First-principles data

crystal; space group; system; functional; remark; result
Ti4Fe5Al; P4/mmm, tetragonal; neutral missing aluminum atom, supercell size: 40 atoms; DFT-r2SCAN; doubtful: a label or description may not fit the structure that was computed; mean outward shift of the defect site's first shell of neighbours -0.075 Å
InGaPAs; P2; neutral In-on-As antisite (site 2 of 2), 24-atom cell; DFT-r2SCAN; -; "mean outward shift of the defect site's first shell of neighbours 0.117 Å; largest shift of a host atom 0.196 Å"
cubic TlMnCl3; -; neutral missing thallium atom, supercell size: 30 atoms; DFT-r2SCAN; -; "mean outward shift of the defect site's first shell of neighbours 0.088 Å; largest shift of a host atom 0.159 Å"
MgLa2Sn9; P4/mmm, tetragonal; neutral missing tin atom (site 1 of 4), supercell size: 24 atoms; DFT-r2SCAN; -; "mean outward shift of the defect site's first shell of neighbours -0.102 Å; largest shift of a host atom 0.185 Å"
MnSe; R-3m, rhombohedral; neutral missing manganese atom (7-fold site), supercell size: 24 atoms; DFT-PBEsol; not the ground state; "mean outward shift of the defect site's first shell of neighbours 0.027 Å; largest shift of a host atom 0.076 Å"
SrCaAg; I4mm, tetragonal; neutral missing calcium atom, supercell size: 27 atoms; DFT-r2SCAN; -; "mean outward shift of the defect site's first shell of neighbours 0.347 Å; largest shift of a host atom 2.819 Å"
Pd2Ni3GeSi3; Amm2, orthorhombic; neutral missing nickel atom (site 2 of 2), supercell size: 36 atoms; DFT-r2SCAN; -; "mean outward shift of the defect site's first shell of neighbours -0.036 Å; largest shift of a host atom 0.151 Å"
C15 YbIr2; -; neutral missing iridium atom, supercell size: 24 atoms; DFT-r2SCAN; -; "mean outward shift of the defect site's first shell of neighbours 0.025 Å; largest shift of a host atom 0.070 Å"
Hf3ZrC2N2; P4mm, tetragonal; neutral missing hafnium atom (site 1 of 3), supercell size: 32 atoms; DFT-r2SCAN; -; "mean outward shift of the defect site's first shell of neighbours 0.083 Å; largest shift of a host atom 0.130 Å"
BaSr2Zn; P4mm; neutral Sr vacancy (12-fold site), 32-atom cell; DFT-r2SCAN; -; "mean outward shift of the defect site's first shell of neighbours -0.082 Å; largest shift of a host atom 0.388 Å"
Zn2SSe; Pm; neutral S-on-Se antisite (site 3 of 3), 24-atom cell; DFT-r2SCAN; -; "mean outward shift of the defect site's first shell of neighbours -0.076 Å; largest shift of a host atom 0.094 Å"
Sn2GeSi9; Pmm2, orthorhombic; neutral missing germanium atom, supercell size: 48 atoms; DFT-r2SCAN; doubtful: a label or description may not fit the structure that was computed; "mean outward shift of the defect site's first shell of neighbours -0.637 Å; largest shift of a host atom 2.360 Å"
LaYO3; P-6m2, hexagonal; neutral missing lanthanum atom, supercell size: 30 atoms; DFT-r2SCAN; -; "mean outward shift of the defect site's first shell of neighbours 0.154 Å; largest shift of a host atom 0.499 Å"
ordered In0.75Ga0.25Te; Cmmm, orthorhombic; neutral tellurium-on-gallium antisite, supercell size: 32 atoms; DFT-r2SCAN; -; "mean outward shift of the defect site's first shell of neighbours 0.107 Å; largest shift of a host atom 0.209 Å"
PtPdS4; P21/c; neutral S vacancy (next to 2 Pd and 1 S), 24-atom cell; r2SCAN+rVV10; -; "mean outward shift of the defect site's first shell of neighbours -0.177 Å; largest shift of a host atom 0.536 Å"
Ca4SmB3O10; Cm; neutral B vacancy (site 1 of 2), 36-atom cell; DFT-PBEsol; -; "mean outward shift of the defect site's first shell of neighbours -0.090 Å; largest shift of a host atom 0.581 Å"